Calculated properties

Calculations on tetragonal BeHgSiSe$_{4}$ [#82] with PBEsol+D3(BJ) yield a theoretical band-gap energy of 1.4 eV.